First-principles data

According to r²SCAN, VMn2GaO6 in R3 (+1.6% biaxial strain in the (0001) plane, other dimensions held) has a total magnetic moment per atom of 1.00 Bohr magnetons per atom. At the HSE12 level, Sc4Mn2Fe2Si3Ge in Pm, monoclinic (+1.5% biaxial strain in the (010) plane) shows a total magnetic moment per atom of 1.11 Bohr magnetons per atom. According to r²SCAN, BaNiGa2 in Cmcm, orthorhombic (+1.12% shear strain between [001] and [010]) has a calculated energy band gap of 0.00 eV. According to r²SCAN, BaCa5O6 in C2/m, monoclinic (-1.5% biaxial strain in the (001) plane) has an elastic strain energy of 4.993 meV atom⁻¹ and an average in-plane stress (tensile positive) of -3.335 GPa.